When monoclinic KYC$_2$O$_6$ [C2/c] is calculated with HSE06, the calculated least direct gap is 6.19 eV.